Calculated properties

| Compound | Space group | Case | Theory | Remark | Result |
|---|---|---|---|---|---|
| m-HfO2 | - | Li_i-Sr_Hf, spin state with total moment 1 μB for defect charge 0 and 0 μB for defect charge -1, metastable form of the defect at charge -1 | DFT (r2SCAN) | one charge is never the lowest (negative U); from an extrapolated curve; such barriers missed their lab check, and real ones can be far lower | Marcus-theory energy barrier to electron capture, initial charge 0 1.86 eV |
| zinc-blende GaP | F-43m | Sn_P, spin state with total moment 1 μB for defect charge 0 and 0 μB for defect charge -1 | hybrid DFT (HSE06) | such barriers missed their lab check, and real ones can be far lower | Marcus-theory energy barrier to electron capture, initial charge 0 2.29 eV; activation barrier for capture of a hole at charge -1, Marcus model 0.11 eV |
| monoclinic ZrO2 | P21/c | Cl_O, 3-coordinate O site, mean O–Zr bond length 2.09 Å, spin-only moments 0 μB (charge +3) and 1 μB (charge +2), charge +2 in a higher-lying local minimum | DD-r²SCAN | it has rearranged away from the named sites; the same atoms are lower as another defect; one charge is never the lowest (negative U); one vibration describes it poorly; the host also self-traps holes; from an extrapolated curve; such barriers missed their lab check, and real ones can be far lower | activation barrier for capture of a hole at charge +2, Marcus model 0.39 eV |
| beta-Ga2O3 | C2/m | Mo on Ga's site, on the Ga site with 6 O neighbours at a mean 2.00 Å, net spin 1 μB at charge +2 and 2 μB at charge +1 | DD-r²SCAN | the carrier changes its orbital on the way; such barriers missed their lab check, and real ones can be far lower | Marcus-theory energy barrier to electron capture, initial charge +2 0.89 eV |
| tetragonal SrTiO3 | - | Hg_Ti, spin state with total moment 0 μB for defect charge +2 and 1 μB for defect charge +1 | DD-r²SCAN | one charge is never the lowest (negative U); depends on the cell's size; may include a distortion of the host itself; such barriers missed their lab check, and real ones can be far lower | Marcus-theory energy barrier to electron capture, initial charge +2 0.36 eV; classical barrier for hole capture at charge state +1 (configuration-coordinate diagram) 0.01 eV; activation barrier for capture of a hole at charge +1, Marcus model 0.00 eV |
| molybdenite (MoS2) | P63/mmc | V_S, spin state with total moment 0 μB for defect charge 0 and 1 μB for defect charge -1 | HISS | may be a broken-symmetry spin state; such barriers missed their lab check, and real ones can be far lower | Marcus-theory energy barrier to electron capture, initial charge 0 0.74 eV; classical barrier for hole capture at charge state -1 (configuration-coordinate diagram) 0.18 eV; activation barrier for capture of a hole at charge -1, Marcus model 0.25 eV |
| ordered Hf0.5Zr0.5O2 | Pc | H_i-C_O, at an O site coordinated by 2 Hf and 2 Zr (mean distance 2.19 Å), magnetic moment 1 μB in charge state 0 and 0 μB in charge state -1, metastable configuration in charge state 0 | hybrid DFT (HSE06) | one charge is never the lowest (negative U); the host also self-traps holes; such barriers missed their lab check, and real ones can be far lower | activation barrier for capture of a hole at charge -1, Marcus model 0.46 eV |
| 4H-SiC | P63mc | H at an interstitial site next to substitutional vanadium on the Si site, at the k site of Si, total magnetic moment 1 μ_B for q = +1 and 2 μ_B for q = 0 | DD-r²SCAN | such barriers missed their lab check, and real ones can be far lower | Marcus-theory energy barrier to electron capture, initial charge +1 1.36 eV; activation barrier for capture of a hole at charge 0, Marcus model 0.33 eV |